Calculated properties

compound & symmetry & experiment & functional & result \\
\hline
In8As7P & F-43m & - & r²SCAN+rVV10 & mean linear thermal expansion at 300 K 5.1 ppm/K; mean linear thermal expansion from 300 to 1000 K 5.5 ppm/K; fully quasi harmonic thermal expansion at 300 K 5.2 ppm/K; mean Gruneisen parameter at 300 K 0.66; thermal pressure at 300 K 0.92 MPa/K; zero point swelling 0.31 % of volume \\
bct triiron boride & - & - & r²SCAN & mean linear thermal expansion at 300 K 10.0 ppm/K; mean linear thermal expansion from 300 to 1000 K 11.3 ppm/K; fully quasi harmonic thermal expansion at 300 K 10.5 ppm/K; mean Gruneisen parameter at 300 K 1.61; thermal pressure at 300 K 5.8 MPa/K; zero point swelling 0.72 % of volume \\
Al2SbAs & P-4m2 & - & r²SCAN+rVV10 & mean linear thermal expansion at 300 K 4.5 ppm/K; mean linear thermal expansion from 300 to 1000 K 5.2 ppm/K; fully quasi harmonic thermal expansion at 300 K 4.6 ppm/K; mean Gruneisen parameter at 300 K 0.62; thermal pressure at 300 K 0.88 MPa/K; zero point swelling 0.41 % of volume \\
scandium chromium germanide ScCr$_{6}$Ge$_{6}$ & #38 & - & r²SCAN & mean linear thermal expansion at 300 K 18.2 ppm/K; fully quasi harmonic thermal expansion at 300 K 20.0 ppm/K; mean Gruneisen parameter at 300 K 1.77; thermal pressure at 300 K 4.5 MPa/K; zero point swelling 0.75 % of volume; volume at 300 K 15.50 Å³/atom \\
corundum-type In2O3 & R-3c & In2O3 (Ia-3): linear thermal expansion coefficient = 7.2 10⁻⁶/K (300 to 1273 K) & r²SCAN & mean linear thermal expansion at 300 K 6.2 ppm/K; mean linear thermal expansion from 300 to 1000 K 7.5 ppm/K; fully quasi harmonic thermal expansion at 300 K 6.4 ppm/K; mean Gruneisen parameter at 300 K 1.22; thermal pressure at 300 K 3.2 MPa/K; zero point swelling 0.65 % of volume \\
CaNbO3 & Pnma & - & r²SCAN & mean linear thermal expansion at 300 K 8.3 ppm/K; mean linear thermal expansion from 300 to 1000 K 9.6 ppm/K; fully quasi harmonic thermal expansion at 300 K 8.7 ppm/K; mean Gruneisen parameter at 300 K 1.59; thermal pressure at 300 K 4.4 MPa/K; zero point swelling 0.67 % of volume \\
high-temperature barium metasilicate & - & - & r²SCAN & mean linear thermal expansion at 300 K 11.7 ppm/K; fully quasi harmonic thermal expansion at 300 K 12.7 ppm/K; mean Gruneisen parameter at 300 K 1.12; thermal pressure at 300 K 2.0 MPa/K; zero point swelling 0.66 % of volume; volume at 300 K 16.31 Å³/atom \\
anti-K2NiF4-type Ca$_{4}$OP$_{2}$ & - & - & r²SCAN & mean linear thermal expansion at 300 K 15.4 ppm/K; fully quasi harmonic thermal expansion at 300 K 17.2 ppm/K; mean Gruneisen parameter at 300 K 1.76; thermal pressure at 300 K 3.0 MPa/K; zero point swelling 0.67 % of volume; volume at 300 K 21.98 Å³/atom \\
ZrTi2Ni9 & R-3m & - & r²SCAN & mean linear thermal expansion at 300 K 10.0 ppm/K; mean linear thermal expansion from 300 to 1000 K 10.7 ppm/K; fully quasi harmonic thermal expansion at 300 K 10.5 ppm/K; electrons part of thermal expansion 0.1 ppm/K; mean Gruneisen parameter at 300 K 1.85; thermal pressure at 300 K 6.0 MPa/K \\
chalcopyrite copper aluminum disulfide & - & - & r²SCAN & mean linear thermal expansion at 300 K 8.3 ppm/K; mean linear thermal expansion from 300 to 1000 K 9.3 ppm/K; fully quasi harmonic thermal expansion at 300 K 8.6 ppm/K; mean Gruneisen parameter at 300 K 1.10; thermal pressure at 300 K 2.1 MPa/K; zero point swelling 0.61 % of volume \\
Fe3Al2Si4 & Cmcm & - & r²SCAN & mean linear thermal expansion at 300 K 8.4 ppm/K; mean linear thermal expansion from 300 to 1000 K 9.6 ppm/K; fully quasi harmonic thermal expansion at 300 K 8.7 ppm/K; electrons part of thermal expansion 0.1 ppm/K; mean Gruneisen parameter at 300 K 1.64; thermal pressure at 300 K 4.7 MPa/K \\
barium nickel niobate & #164 & - & r²SCAN+U & mean linear thermal expansion at 300 K 10.1 ppm/K; mean linear thermal expansion from 300 to 1000 K 11.2 ppm/K; fully quasi harmonic thermal expansion at 300 K 10.7 ppm/K; mean Gruneisen parameter at 300 K 1.78; thermal pressure at 300 K 4.4 MPa/K; zero point swelling 0.65 % of volume \\
LuVO3 & Pnma & - & r²SCAN+U & mean linear thermal expansion at 300 K 7.4 ppm/K; mean linear thermal expansion from 300 to 1000 K 8.7 ppm/K; fully quasi harmonic thermal expansion at 300 K 7.6 ppm/K; mean Gruneisen parameter at 300 K 1.51; thermal pressure at 300 K 4.4 MPa/K; zero point swelling 0.69 % of volume \\
dititanium carbide & #227 & - & r²SCAN & mean linear thermal expansion at 300 K 4.6 ppm/K; mean linear thermal expansion from 300 to 1000 K 5.5 ppm/K; fully quasi harmonic thermal expansion at 300 K 4.7 ppm/K; electrons part of thermal expansion -0.1 ppm/K; mean Gruneisen parameter at 300 K 0.84; thermal pressure at 300 K 2.0 MPa/K \\
Fe5SiB2 & I4/mcm & - & r²SCAN & mean linear thermal expansion at 300 K 7.9 ppm/K; mean linear thermal expansion from 300 to 1000 K 9.0 ppm/K; fully quasi harmonic thermal expansion at 300 K 8.2 ppm/K; electrons part of thermal expansion -0.2 ppm/K; mean Gruneisen parameter at 300 K 1.38; thermal pressure at 300 K 4.7 MPa/K \\
η2-CuAl & C2/m & linear thermal expansion coefficient = 11.9 10⁻⁶/K & r²SCAN & mean linear thermal expansion at 300 K 13.0 ppm/K; mean linear thermal expansion from 300 to 1000 K 13.9 ppm/K; fully quasi harmonic thermal expansion at 300 K 13.8 ppm/K; mean Gruneisen parameter at 300 K 1.74; thermal pressure at 300 K 4.8 MPa/K; zero point swelling 0.65 % of volume \\